Computed values

amorphous InGaZnO4 with 6.9 OH per 100 Å² of surface, HfCl4 adsorbed on a full inhibitor layer of butanethiol (bound by BuSH + OH* → C4H9S* + H2O; 5.2 per nm²), less one molecule per cell,, 1.16 nm² cell, gas at 10 Pa | transition-state theory on optB88-vdW//r2SCAN+rVV10 (remark: not checked against measurements; one patch of a glass that a learned potential made; the slab has a lower form; with estimated vibrations) | log₁₀ of the equilibrium fractional surface coverage of the undissociated molecule at 250 °C, reactions excluded: -5.7
amorphous SiO2 with 4.1 OH per 100 Å² of surface, (cyclopentadienyl)tris(dimethylamido)hafnium adsorbed on a full inhibitor layer of 1,2,4-triazole (bound by triazole + OH* → C2H2N3* + H2O; 3.4 per nm²), 1.45 nm² cell | r2SCAN+rVV10 (remark: one patch of a glass that a learned potential made; the slab has a lower form) | closest approach of the molecule's N to any inhibitor H atom: 2.38 angstrom | height of the precursor Hf atom above the topmost heavy atom of the undisturbed layer: 1.8 angstrom | Bader charge of the adsorbate: 0.04 e
Gd,Ta-codoped polar orthorhombic ZrO2 (Pca2₁) with 6.25% Gd and 6.25% Ta on the cation sites, stress-free, one quasi-random Zr28Gd2Ta2O64 cell, uniform polarization reversal with the polar and spacer layers swapping roles | r2SCAN+rVV10 | mean anion shift relative to the cation sublattice: 0.575 angstrom | anion effective charge Z_eff averaged over its displacement: -1.97 e
the reaction Mo(PhEt)2* + O* → Mo(PhEt)* + cyclo[C(CH2CH3)CHCH(O)CHCHCH]* on Mo(111), PhEt: ethylbenzene | rev-vdW-DF2 (remark: this method puts whole depositions too far uphill) | reaction energy with each species adsorbed separately: -2.53 eV
HfO2, O recoil, monoclinic baddeleyite structure, axes a < b < c, β = 99°, bonded to 4 Hf, 192-atom cell at 0 K, kicked along [0.99 -1 -0.94], 71° from pointing at a bonded neighbour, on a line that passes 0.1 Å from the O atom 3.6 Å ahead | r2SCAN molecular dynamics (remark: may be off, as a trajectory didn't conserve energy well) | max. PKA displacement (E_PKA = 13.1 eV): 2.75 angstrom | max. PKA displacement (E_PKA = 14.3 eV): 3.71 angstrom
AlCl3 adsorbed on Si(111), with one Cl on each top Si atom, coverage 0.87 per nm², intact | r2SCAN+rVV10 | E_def,surf: 0.00 eV | adsorbate distortion energy: 0.01 eV | adsorbate-slab interaction energy, excluding deformation energies: -0.37 eV | nonlocal vdW term of the adsorption energy: -0.24 eV | ΔZPVE upon adsorption: 0.01 eV | maximum adsorbate vibrational wavenumber (harmonic approximation): 614 cm⁻¹